DFT results

ZrCuGe (P4/nmm); r²SCAN; ΔH_f: -0.65 eV per atom
Ag9 Cu1 (P2/m); GGA-PBEsol; ΔH_f: 0.03 eV per atom
Hf2ZrC3 (I4/mmm); HSE (remark: doubtful: it includes the strain energy of another functional's geometry); ΔH_f: -1.04 eV per atom
Ag1 C2 Na1 (P4/mmm); MS2 (remark: doubtful: it includes the strain energy of another functional's geometry); ΔH_f: 0.47 eV per atom
ordered HfSi₀.₅Ge₀.₅O₄ (I4̄m2); MS2; ΔH_f: -3.07 eV per atom
Al3 Ga2 Zr1 (C2/c); TM (remark: doubtful: it includes the strain energy of another functional's geometry); ΔH_f: -0.32 eV per atom
Hf2NiSi3 (Fmmm); r²SCAN; ΔH_f: -0.68 eV per atom
Se6 V1 Zr2 (R3̄); GGA-PBEsol (remark: doubtful: it includes the strain energy of another functional's geometry); ΔH_f: -1.08 eV per atom
Ba2 F14 Sr2 Zn3 (P3); SevenNet-0+D3(BJ) (machine-learned potential); ΔH_f: -3.24 eV per atom
As1 Cu2 Sb1 Sr1 (P4/nmm); DFT-LDA (remark: doubtful: it includes the strain energy of another functional's geometry); ΔH_f: -0.51 eV per atom
orthorhombic EuCoO₃; HSE (remark: doubtful: it includes the strain energy of another functional's geometry); ΔH_f: -2.17 eV per atom
Ag1 O2 Rb1 (C2/c); MACE-MPA-0+D3(BJ) (machine-learned potential) (remark: doubtful: it relaxed to a cell whose proportions differ from the given one's by over 8%); ΔH_f: -0.77 eV per atom
Zr2CuZn6 (P-3m1); BEEF-vdW (remark: doubtful: it includes the strain energy of another functional's geometry); ΔH_f: -0.17 eV per atom
Sc6Sn2O (Fm-3m); MACE-MPA-0 (machine-learned potential); ΔH_f: -1.06 eV per atom
Cu1 O4 Sr1 (P1̄); MACE-MPA-0 (machine-learned potential) (remark: doubtful: it relaxed to a cell whose proportions differ from the given one's by over 8%); ΔH_f: -1.31 eV per atom
Ca2LaInSeS3 (Pm); r²SCAN; ΔH_f: -1.95 eV per atom